Experiment gives CdS (P63mc) an ionisation energy of 7.21 eV.
Q: What does PBEsol give for wurtzite CdS(10-10) surface (14.3-Å-thick slab)?
A: The ionization energy is 5.94 eV.

Q: What does PBEsol give for PdPt3Ge2Si2 (Pm)?
A: The formation energy is -0.61 eV per atom.

Q: What does PBEsol give for Cu-site Zn (Zn(Cu)) in Au3CuNi2Sn2 (Amm2) (substitution level 1/4)?
A: The substitution energy is -0.36 eV.

Task: estimate the PBE result for the (001) surface of rock-salt TiN (Fm-3m) (4.3 Å film).
Answer: density of states within about 0.2 eV of the Fermi level 0.578 states/eV per atom